1. Si(110):H with one H on every atop site, band of the bend of SiH bonded to three Si (8 modes per cell) at the reacting site after the step Si-H* + MoO2Cl2 → Si-MoO2Cl* + HCl, supercell cross-section 1.3 nm²: PBEsol (remark: not checked against measurements; a dipole slope is far from the other methods'; the product may have lower forms) I<sub>IR</sub> per cell (E ⊥ surface) 2.9 km/mol
2. α-cristobalite SiO2(101) with 4.9 Si-CH3 per nm², band of the symmetric C-H stretch of CH3 bonded to Si (8 modes per cell), supercell cross-section 1.6 nm²: PBEsol (remark: not checked against measurements; rough, from few k-points) infrared intensity per cell, sum of the two in-plane polarizations 1.0 km/mol